When Pt₃Mn [P6₃/mmc] is calculated with DFT-r2SCAN, the unscreened plasma energy of free electrons is 5.69 eV, the least unscreened plasma energy over polarisations is 5.37 eV, the plasmonic quality −ε1/ε2 at 633 nm is 0.32, the sunlight absorbed by an opaque piece is 34 %, the daylight through a 10 nm film is 23 % and the width of hyperbolic range is 0.00 eV.

We ran DFT-r2SCAN on Ru₂LaB₆ [Immm] and found that its unscreened plasma energy of free electrons is 3.84 eV, its least unscreened plasma energy over polarisations is 3.18 eV, its lowest plasmon is 16.75 eV, its sunlight absorbed by an opaque piece is 46 %, its daylight through a 10 nm film is 26 % and its width of hyperbolic range is 0.00 eV.

We ran DFT-r2SCAN on GaRh₂Mg₃ [Fd-3m] and found that its unscreened plasma energy of free electrons is 3.05 eV, its lowest plasmon is 15.74 eV, its plasmonic quality −ε1/ε2 at 633 nm is 0.19, its sunlight absorbed by an opaque piece is 38 %, its daylight through a 10 nm film is 25 % and its mean interband ε2 from 800 to 2500 nm is 45.

We ran DFT-r2SCAN on Al₄NiHo [Cmcm] and found that its unscreened plasma energy of free electrons is 4.40 eV, its least unscreened plasma energy over polarisations is 2.91 eV, its lowest plasmon is 15.90 eV, its sunlight absorbed by an opaque piece is 39 %, its daylight through a 10 nm film is 18 % and its width of hyperbolic range is 0.00 eV.

When Ba3Au4Ga4 [Immm] is calculated with DFT-r2SCAN, the unscreened plasma energy of free electrons is 3.65 eV, the least unscreened plasma energy over polarisations is 2.68 eV, the lowest plasmon is 10.46 eV, the plasmonic quality −ε1/ε2 at 633 nm is 0.63, the sunlight absorbed by an opaque piece is 36 % and the daylight through a 10 nm film is 35 %.

We ran DFT-r2SCAN on GaCa₂SrO [P4/mmm] and found that its unscreened plasma energy of free electrons is 3.27 eV, its least unscreened plasma energy over polarisations is 1.97 eV, its lowest plasmon is 8.21 eV, its sunlight absorbed by an opaque piece is 60 %, its daylight through a 10 nm film is 41 % and its width of hyperbolic range is 0.62 eV.

We ran DFT-r2SCAN on GaMg₂Ge [P2₁/m] and found that its unscreened plasma energy of free electrons is 4.92 eV, its least unscreened plasma energy over polarisations is 3.85 eV, its lowest plasmon is 14.02 eV, its sunlight absorbed by an opaque piece is 46 %, its daylight through a 10 nm film is 14 % and its width of hyperbolic range is 0.10 eV.

We ran DFT-r2SCAN on AlZr₅ [Cmmm] and found that its unscreened plasma energy of free electrons is 3.04 eV, its least unscreened plasma energy over polarisations is 2.96 eV, its lowest plasmon is 16.44 eV, its plasmonic quality −ε1/ε2 at 633 nm is 0.23, its sunlight absorbed by an opaque piece is 37 % and its daylight through a 10 nm film is 21 %.

When IrRh₅ [C2/m] is calculated with DFT-r2SCAN, the unscreened plasma energy of free electrons is 8.67 eV, the least unscreened plasma energy over polarisations is 8.50 eV, the lowest plasmon is 9.09 eV, the plasmonic quality −ε1/ε2 at 633 nm is 1.1, the sunlight absorbed by an opaque piece is 17 % and the daylight through a 10 nm film is 9 %.

When Ca2Au15Sb2 [R-3m] is calculated with DFT-r2SCAN, the unscreened plasma energy of free electrons is 4.06 eV, the least unscreened plasma energy over polarisations is 3.47 eV, the plasmonic quality −ε1/ε2 at 633 nm is 0.67, the sunlight absorbed by an opaque piece is 33 %, the daylight through a 10 nm film is 31 % and the width of hyperbolic range is 0.00 eV.

When Ru2Si [C2/m] is calculated with DFT-r2SCAN, the unscreened plasma energy of free electrons is 4.15 eV, the least unscreened plasma energy over polarisations is 2.39 eV, the sunlight absorbed by an opaque piece is 38 %, the daylight through a 10 nm film is 12 %, the width of hyperbolic range is 0.00 eV and the mean interband ε2 from 800 to 2500 nm is 44.

When CuRh [P4/nmm] is calculated with DFT-r2SCAN, the unscreened plasma energy of free electrons is 5.06 eV, the least unscreened plasma energy over polarisations is 4.61 eV, the plasmonic quality −ε1/ε2 at 633 nm is 0.57, the sunlight absorbed by an opaque piece is 26 %, the daylight through a 10 nm film is 14 % and the width of hyperbolic range is 0.00 eV.

We ran DFT-r2SCAN on WTa₂Ti [Fm-3m] and found that its unscreened plasma energy of free electrons is 5.77 eV, its lowest plasmon is 14.51 eV, its plasmonic quality −ε1/ε2 at 633 nm is 0.10, its sunlight absorbed by an opaque piece is 36 %, its daylight through a 10 nm film is 34 % and its mean interband ε2 from 800 to 2500 nm is 36.

When SrCaRhGa [R3m] is calculated with r2SCAN+rVV10, the unscreened plasma energy of free electrons is 4.03 eV, the least unscreened plasma energy over polarisations is 3.47 eV, the lowest plasmon is 5.86 eV, the plasmonic quality −ε1/ε2 at 633 nm is 0.41, the sunlight absorbed by an opaque piece is 39 % and the daylight through a 10 nm film is 43 %.

We ran DFT-r2SCAN on BiAg₂Sc [P4/mmm] and found that its unscreened plasma energy of free electrons is 4.09 eV, its least unscreened plasma energy over polarisations is 3.06 eV, its lowest plasmon is 11.85 eV, its plasmonic quality −ε1/ε2 at 633 nm is 0.14, its sunlight absorbed by an opaque piece is 43 % and its daylight through a 10 nm film is 25 %.

When Ba2CuGa2 [C2/m] is calculated with DFT-r2SCAN, the unscreened plasma energy of free electrons is 2.51 eV, the least unscreened plasma energy over polarisations is 2.32 eV, the lowest plasmon is 10.05 eV, the sunlight absorbed by an opaque piece is 46 %, the daylight through a 10 nm film is 31 % and the width of hyperbolic range is 0.00 eV.

When LaMg5Rh6 [Cmmm] is calculated with DFT-r2SCAN, the unscreened plasma energy of free electrons is 4.45 eV, the least unscreened plasma energy over polarisations is 4.37 eV, the lowest plasmon is 14.21 eV, the plasmonic quality −ε1/ε2 at 633 nm is 0.30, the sunlight absorbed by an opaque piece is 38 % and the daylight through a 10 nm film is 26 %.

When NiLaSi [P2₁3] is calculated with DFT-r2SCAN, the unscreened plasma energy of free electrons is 2.15 eV, the lowest plasmon is 13.71 eV, the plasmonic quality −ε1/ε2 at 633 nm is 0.18, the sunlight absorbed by an opaque piece is 45 %, the daylight through a 10 nm film is 26 % and the mean interband ε2 from 800 to 2500 nm is 28.

When Ru₅MgY₂Si₂ [P4/mbm] is calculated with DFT-r2SCAN, the unscreened plasma energy of free electrons is 3.30 eV, the least unscreened plasma energy over polarisations is 2.55 eV, the lowest plasmon is 18.33 eV, the sunlight absorbed by an opaque piece is 47 %, the daylight through a 10 nm film is 30 % and the width of hyperbolic range is 0.00 eV.

We ran DFT-r2SCAN on Zn₈La₂Ca [Immm] and found that its unscreened plasma energy of free electrons is 2.96 eV, its least unscreened plasma energy over polarisations is 2.61 eV, its lowest plasmon is 12.19 eV, its plasmonic quality −ε1/ε2 at 633 nm is 0.44, its sunlight absorbed by an opaque piece is 35 % and its daylight through a 10 nm film is 26 %.

When Mn₄Na₃F₁₂ [Im-3] is calculated with r2SCAN+U, the unscreened plasma energy of free electrons is 1.70 eV, the lowest plasmon is 1.32 eV, the width of clear window above plasmon is 6.97 eV, the sunlight absorbed by an opaque piece is 79 %, the daylight through a 10 nm film is 100 % and the mean interband ε2 from 800 to 2500 nm is 0.47.

When Ca2Ag5 [Ibam] is calculated with DFT-r2SCAN, the unscreened plasma energy of free electrons is 4.46 eV, the least unscreened plasma energy over polarisations is 4.19 eV, the lowest plasmon is 9.09 eV, the plasmonic quality −ε1/ε2 at 633 nm is 1.9, the sunlight absorbed by an opaque piece is 22 % and the daylight through a 10 nm film is 48 %.

When ScZr5Al6 [Immm] is calculated with DFT-r2SCAN, the unscreened plasma energy of free electrons is 4.03 eV, the least unscreened plasma energy over polarisations is 3.66 eV, the lowest plasmon is 16.03 eV, the sunlight absorbed by an opaque piece is 44 %, the daylight through a 10 nm film is 27 % and the width of hyperbolic range is 0.00 eV.

We ran DFT-r2SCAN on Ti2V2Mo3 [R-3m] and found that its unscreened plasma energy of free electrons is 4.64 eV, its least unscreened plasma energy over polarisations is 4.47 eV, its lowest plasmon is 10.51 eV, its sunlight absorbed by an opaque piece is 37 %, its daylight through a 10 nm film is 18 % and its width of hyperbolic range is 0.00 eV.